Q: What does r²SCAN give for Ba2CaCu2HgO6 [P4/mmm] (at 300 K)?
A: The frequency ω at which the normalized cumulative κL of 100 nm grains reaches 50% is 113 cm⁻¹ and the frequency ω at which the normalized cumulative κL of 100 nm grains reaches 90% is 337 cm⁻¹.

Q: What does r2SCAN+U+rVV10 give for MnF4 [P2_1/c, no. 14] (300 K)?
A: The frequency ω at which the normalized cumulative κL of 100 nm grains reaches 50% is 55 cm⁻¹ and the frequency ω at which the normalized cumulative κL of 100 nm grains reaches 90% is 295 cm⁻¹.

Task: estimate the r2SCAN+rVV10 result for Ge3SeS2 [P2_1/m, no. 11] (600 K).
Answer: frequency ω at which the normalized cumulative κL of 100 nm grains reaches 50% 65 cm⁻¹ and frequency ω at which the normalized cumulative κL of 100 nm grains reaches 90% 109 cm⁻¹

Task: estimate the r²SCAN result for Mg2RhIrO6 [R3, no. 146] (600 K).
Answer: frequency ω at which the normalized cumulative κL of 100 nm grains reaches 50% 93 cm⁻¹ and frequency ω at which the normalized cumulative κL of 100 nm grains reaches 90% 188 cm⁻¹

Q: What does r²SCAN give for PtIn8O8 [Fm-3m] (at 300 K)?
A: The frequency ω at which the normalized cumulative κL of 100 nm grains reaches 50% is 62 cm⁻¹ and the frequency ω at which the normalized cumulative κL of 100 nm grains reaches 90% is 140 cm⁻¹.

Q: What does r²SCAN give for Ca2MoO5 [C2] (at 300 K)?
A: The frequency ω at which the normalized cumulative κL of 100 nm grains reaches 50% is 78 cm⁻¹ and the frequency ω at which the normalized cumulative κL of 100 nm grains reaches 90% is 338 cm⁻¹.

Q: What does r²SCAN give for Ba3MoO6 [R-3, no. 148] (300 K)?
A: The frequency ω at which the normalized cumulative κL of 100 nm grains reaches 50% is 41 cm⁻¹ and the frequency ω at which the normalized cumulative κL of 100 nm grains reaches 90% is 118 cm⁻¹.

Q: What does r²SCAN give for KNaSmTaO5 [P4/nmm, no. 129] (300 K)?
A: The frequency ω at which the normalized cumulative κL of 100 nm grains reaches 50% is 55 cm⁻¹ and the frequency ω at which the normalized cumulative κL of 100 nm grains reaches 90% is 349 cm⁻¹.

Task: estimate the r2SCAN+rVV10 result for TlErTe2 [R-3m, no. 166] (300 K).
Answer: frequency ω at which the normalized cumulative κL of 100 nm grains reaches 50% 33 cm⁻¹ and frequency ω at which the normalized cumulative κL of 100 nm grains reaches 90% 114 cm⁻¹

Q: What does r²SCAN give for CaZr(BO3)2 [R-3, no. 148] (600 K)?
A: The frequency ω at which the normalized cumulative κL of 100 nm grains reaches 50% is 97 cm⁻¹ and the frequency ω at which the normalized cumulative κL of 100 nm grains reaches 90% is 246 cm⁻¹.

Q: What does r2SCAN+U give for NiPt2O6 [P-31m, no. 162] (600 K)?
A: The frequency ω at which the normalized cumulative κL of 100 nm grains reaches 50% is 98 cm⁻¹ and the frequency ω at which the normalized cumulative κL of 100 nm grains reaches 90% is 206 cm⁻¹.

Task: estimate the r2SCAN+rVV10 result for InAsSe [Pnma, no. 62] (600 K).
Answer: frequency ω at which the normalized cumulative κL of 100 nm grains reaches 50% 45 cm⁻¹ and frequency ω at which the normalized cumulative κL of 100 nm grains reaches 90% 95 cm⁻¹

Task: estimate the r2SCAN+rVV10 result for KPaAs2 [R-3m, no. 166] (600 K).
Answer: frequency ω at which the normalized cumulative κL of 100 nm grains reaches 50% 65 cm⁻¹ and frequency ω at which the normalized cumulative κL of 100 nm grains reaches 90% 109 cm⁻¹

Q: What does r2SCAN+rVV10 give for Sr3GaP3 [Cmce, no. 64] (600 K)?
A: The frequency ω at which the normalized cumulative κL of 100 nm grains reaches 50% is 45 cm⁻¹ and the frequency ω at which the normalized cumulative κL of 100 nm grains reaches 90% is 100 cm⁻¹.

Q: What does r2SCAN+rVV10 give for Nb2S9 [P-1] (at 300 K)?
A: The frequency ω at which the normalized cumulative κL of 100 nm grains reaches 50% is 46 cm⁻¹ and the frequency ω at which the normalized cumulative κL of 100 nm grains reaches 90% is 116 cm⁻¹.

Q: What does r²SCAN give for Ba3SrSi2 [Pmc2_1, no. 26] (600 K)?
A: The frequency ω at which the normalized cumulative κL of 100 nm grains reaches 50% is 30 cm⁻¹ and the frequency ω at which the normalized cumulative κL of 100 nm grains reaches 90% is 87 cm⁻¹.